InOBr (Pmmn), at 300 K; r2SCAN+rVV10; lattice thermal conductivity 5.0 W/(m K); isotopically pure lattice thermal conductivity 5.0 W/(m K); lattice thermal conductivity in 100 nm grains 3.5 W/(m K); lattice thermal diffusivity 2.9 mm²/s; isochoric heat capacity 1.70 MJ/(m³ K); heat capacity weighted anharmonic linewidth percent of frequency 2.7
PrMnGeO5 (P-1), at 300 K; r2SCAN+U; lattice thermal conductivity 5.0 W/(m K); isotopically pure lattice thermal conductivity 5.0 W/(m K); lattice thermal conductivity in 100 nm grains 3.4 W/(m K); lattice thermal diffusivity 2.0 mm²/s; isochoric heat capacity 2.50 MJ/(m³ K); heat capacity weighted anharmonic linewidth percent of frequency 1.9
SrZnV2O7 (P21/c), at 300 K; DFT-r2SCAN; lattice thermal conductivity 2.1 W/(m K); isotopically pure lattice thermal conductivity 2.1 W/(m K); lattice thermal conductivity in 100 nm grains 1.7 W/(m K); lattice thermal diffusivity 0.89 mm²/s; isochoric heat capacity 2.32 MJ/(m³ K); heat capacity weighted anharmonic linewidth percent of frequency 3.6
L10 GaMn, at 600 K; DFT-r2SCAN (remark: metallic, and in good metals electrons carry most of the heat; by PBEsol, their part is 37 W/(m K) at 300 K; the lattice part leaves out scattering by electrons, so may be too high); lattice thermal conductivity 6.4 W/(m K); isotopically pure lattice thermal conductivity 6.5 W/(m K); lattice thermal conductivity in 100 nm grains 5.7 W/(m K); lattice thermal diffusivity 2.2 mm²/s; isochoric heat capacity 2.89 MJ/(m³ K); heat capacity weighted anharmonic linewidth percent of frequency 2.3
BaHBr (P4/nmm), at 600 K; r2SCAN+rVV10; lattice thermal conductivity 1.5 W/(m K); isotopically pure lattice thermal conductivity 1.5 W/(m K); lattice thermal conductivity in 100 nm grains 1.3 W/(m K); lattice thermal diffusivity 0.99 mm²/s; isochoric heat capacity 1.52 MJ/(m³ K); heat capacity weighted anharmonic linewidth percent of frequency 7.3
CsScGeS3 (P2_1/m), at 300 K; r2SCAN+rVV10; lattice thermal conductivity 1.8 W/(m K); isotopically pure lattice thermal conductivity 1.8 W/(m K); lattice thermal conductivity in 100 nm grains 1.4 W/(m K); lattice thermal diffusivity 1.2 mm²/s; isochoric heat capacity 1.43 MJ/(m³ K); heat capacity weighted anharmonic linewidth percent of frequency 2.8
Y2CrSbO7 (Imma), at 300 K; r2SCAN+U; lattice thermal conductivity (a) 3.7 W/(m K); lattice thermal conductivity (b) 4.3 W/(m K); lattice thermal conductivity (c) 3.4 W/(m K)
VWSe2S2 (P-6m2), at 300 K; r2SCAN+rVV10; lattice thermal conductivity 56 W/(m K); isotopically pure lattice thermal conductivity 65 W/(m K); lattice thermal conductivity in 100 nm grains 20 W/(m K); lattice thermal diffusivity 29 mm²/s; isochoric heat capacity 1.90 MJ/(m³ K); heat capacity weighted anharmonic linewidth percent of frequency 0.46
ScAgTe<sub>2</sub>O<sub>8</sub> (Cmmm, #65), at 300 K; DFT-r2SCAN; lattice thermal conductivity 6.2 W/(m K); isotopically pure lattice thermal conductivity 6.2 W/(m K); lattice thermal conductivity in 100 nm grains 4.8 W/(m K); lattice thermal diffusivity 2.4 mm²/s; isochoric heat capacity 2.55 MJ/(m³ K); heat capacity weighted anharmonic linewidth percent of frequency 2.5
Hf<sub>2</sub>MnTl<sub>2</sub>Se<sub>6</sub> (C2/m, #12), at 300 K; r2SCAN+rVV10; lattice thermal conductivity 0.76 W/(m K); isotopically pure lattice thermal conductivity 0.77 W/(m K); lattice thermal conductivity in 100 nm grains 0.62 W/(m K); lattice thermal diffusivity 0.51 mm²/s; isochoric heat capacity 1.49 MJ/(m³ K); heat capacity weighted anharmonic linewidth percent of frequency 4.2
FeIrBr6 (P-31c), at 300 K; r2SCAN+U+rVV10; lattice thermal conductivity 2.7 W/(m K); isotopically pure lattice thermal conductivity 2.7 W/(m K); lattice thermal conductivity in 100 nm grains 1.9 W/(m K); lattice thermal diffusivity 1.8 mm²/s; isochoric heat capacity 1.49 MJ/(m³ K); heat capacity weighted anharmonic linewidth percent of frequency 1.2
W<sub>2</sub>ScYN<sub>6</sub> (C2/c, #15), at 300 K; DFT-r2SCAN; lattice thermal conductivity 8.0 W/(m K); isotopically pure lattice thermal conductivity 8.0 W/(m K); lattice thermal conductivity in 100 nm grains 4.5 W/(m K); lattice thermal diffusivity 4.0 mm²/s; isochoric heat capacity 2.02 MJ/(m³ K); heat capacity weighted anharmonic linewidth percent of frequency 1.7
Y<sub>2</sub>BaTe<sub>4</sub> (Cmcm, #63), at 600 K; r2SCAN+rVV10; lattice thermal conductivity (a) 0.88 W/(m K); lattice thermal conductivity (b) 0.58 W/(m K); lattice thermal conductivity (c) 0.50 W/(m K)
Ba4Cu3ScO9 (Pm-3n), at 300 K; DFT-r2SCAN (remark: metallic, and in good metals electrons carry most of the heat; the lattice part leaves out scattering by electrons, so may be too high); lattice thermal conductivity 4.3 W/(m K); isotopically pure lattice thermal conductivity 4.3 W/(m K); lattice thermal conductivity in 100 nm grains 3.1 W/(m K); lattice thermal diffusivity 1.8 mm²/s; isochoric heat capacity 2.40 MJ/(m³ K); heat capacity weighted anharmonic linewidth percent of frequency 2.4
Mn<sub>2</sub>O<sub>3</sub>F (Amm2, #38), at 300 K; r2SCAN+U; lattice thermal conductivity (a) 40 W/(m K); lattice thermal conductivity (b) 28 W/(m K); lattice thermal conductivity (c) 6.5 W/(m K)
Sn<sub>2</sub>PtRuTa<sub>2</sub> (I-42d, #122), at 600 K; DFT-r2SCAN; lattice thermal conductivity 6.0 W/(m K); isotopically pure lattice thermal conductivity 6.0 W/(m K); lattice thermal conductivity in 100 nm grains 3.9 W/(m K); lattice thermal diffusivity 2.9 mm²/s; isochoric heat capacity 2.06 MJ/(m³ K); heat capacity weighted anharmonic linewidth percent of frequency 1.0
Sr<sub>4</sub>OF<sub>6</sub> (P4<sub>2</sub>/nmc, #137), at 600 K; DFT-r2SCAN; lattice thermal conductivity (a) 2.7 W/(m K); lattice thermal conductivity (b) 2.7 W/(m K); lattice thermal conductivity (c) 2.5 W/(m K)
MnAlIrO6 (P-31c), at 300 K; r2SCAN+U (remark: metallic, and in good metals electrons carry most of the heat; the lattice part leaves out scattering by electrons, so may be too high); lattice thermal conductivity (a) 11 W/(m K); lattice thermal conductivity (b) 11 W/(m K); lattice thermal conductivity (c) 7.6 W/(m K)
ZnAl2SeS3 (P1), at 600 K; DFT-r2SCAN; lattice thermal conductivity (a) 5.1 W/(m K); lattice thermal conductivity (b) 5.1 W/(m K); lattice thermal conductivity (c) 5.8 W/(m K)
Bi<sub>2</sub>AcLi<sub>2</sub>Na (P-3m1, #164), at 600 K; r2SCAN+rVV10; lattice thermal conductivity (a) 2.1 W/(m K); lattice thermal conductivity (b) 2.1 W/(m K); lattice thermal conductivity (c) 1.5 W/(m K)
ZnRb<sub>2</sub>GeSe<sub>4</sub> (I-42m, #121), at 600 K; r2SCAN+rVV10; lattice thermal conductivity 0.95 W/(m K); isotopically pure lattice thermal conductivity 0.96 W/(m K); lattice thermal conductivity in 100 nm grains 0.85 W/(m K); lattice thermal diffusivity 0.64 mm²/s; isochoric heat capacity 1.49 MJ/(m³ K); heat capacity weighted anharmonic linewidth percent of frequency 5.3
MoW<sub>3</sub>Te<sub>2</sub>Se<sub>6</sub> (P-6m2, #187), at 600 K; r2SCAN+rVV10; lattice thermal conductivity 15 W/(m K); isotopically pure lattice thermal conductivity 15 W/(m K); lattice thermal conductivity in 100 nm grains 8.4 W/(m K); lattice thermal diffusivity 7.9 mm²/s; isochoric heat capacity 1.86 MJ/(m³ K); heat capacity weighted anharmonic linewidth percent of frequency 0.62
beta-titanium tribromide (P6<sub>3</sub>/mcm, #193), at 300 K; r2SCAN+U+rVV10; lattice thermal conductivity (a) 0.72 W/(m K); lattice thermal conductivity (b) 0.72 W/(m K); lattice thermal conductivity (c) 9.6 W/(m K)
VUO<sub>5</sub> (Pbcm, #57), at 300 K; r2SCAN+U; lattice thermal conductivity 6.4 W/(m K); isotopically pure lattice thermal conductivity 6.4 W/(m K); lattice thermal conductivity in 100 nm grains 4.9 W/(m K); lattice thermal diffusivity 2.6 mm²/s; isochoric heat capacity 2.43 MJ/(m³ K); heat capacity weighted anharmonic linewidth percent of frequency 2.6